amorphous InGaZnO4 with 6.9 OH/nm², reaction O-AlMe(OiPr)* + H2O → O-Al(OH)(OiPr)* + CH4 (co-reactant's ligand exchange; following O-H* + AlMe2(OiPr) → O-AlMe(OiPr)* + CH4; the grafted Al is bonded to two O of the surface), surface supercell of 1.16 nm²; transition-state theory on r²SCAN+rVV10 (remark: this method missed its lab check on barriers; one patch of a glass that a learned potential made); log10 of the rate of crossing the barrier in s⁻¹ (from the gas at 1 Torr, per free site, 200 °C) -1.7; log10 of the rate of crossing the barrier in s⁻¹ (from the gas at 1 Torr, per free site, 300 °C) -1.1; log10 of the rate of crossing the barrier in s⁻¹ (from the gas at 1 Torr, per free site, 400 °C) -0.6; log10 of the rate constant of crossing the barrier in s⁻¹ (from the adsorbed state, 100 °C) -3.6; log10 of the rate constant of crossing the barrier in s⁻¹ (from the adsorbed state, 200 °C) -0.2; log10 of the rate constant of crossing the barrier in s⁻¹ (from the adsorbed state, 300 °C) 2.0
α-cristobalite SiO2(101) surface with 4.9 single silanol groups per nm², N atom (in C7H12NZr; bonded to 2 C and Zr) of the adsorbed product of the step O-Zr(C5H5)(NMe2)2* → O-ZrH(C5H5)(NMe2)* + MeN=CH2 (earlier: ZrCp(NMe2)3 binds at O-H and loses NMe2 as HNMe2), coverage 0.61 × 10¹⁴ cm⁻²; HSE06 ΔSCF on r²SCAN+rVV10 geometries (remark: its lab check passed, but had no case like this; the product may have lower forms); core-level N 1s binding energy (from the vacuum level of the adsorbate-free surface, calibrated to one measured line) 403.62 eV